Simulation summary

Calculations on AlMe2(OiPr) adsorbed on Si0.5Ge0.5(100)-(2×1), with one H on each dimer atom (coverage 0.82 per nm², intact) with r²SCAN+rVV10 (remark: one random arrangement of the alloy; at best metastable, as a reacted form is lower in r2SCAN+rVV10) yield a shortest bond from adsorbate Al to surface H of 2.04 Å, a largest change in Al-C bond length on adsorption of 0.012 Å and a largest change in Al-O bond length on adsorption of 0.011 Å.